DFT results

aqueous species Au(OH)2⁻, S = 0 state in a linear coordination environment by B3LYP-D4/C-PCM with no outer waters => maximum harmonic frequency ω_max 3788 1/cm